crystal, symmetry, method, result
GeSi11, R3, LDA, lattice parameter along the a axis 6.603 Å; length of lattice vector c 18.92 Å; mass density 2.660 g/cm^3; mean nearest-neighbour distance 2.336 Å
Sn2TiS6, C2/m, HSE03, computed smallest direct gap 1.177 eV